First-principles data

Calculations on MgZn4Se2Te3 (R3m, #160) (-2% uniaxial strain along [1-100]) with HSE06 hybrid DFT (remark: without LO-TO splitting) yield a highest Γ-point phonon frequency of 305 cm^-1.
With HSE06 hybrid DFT, we obtain for BaZnGa (P-6m2, #187) (remark: without LO-TO splitting) a highest Γ-point phonon frequency of 163 cm^-1.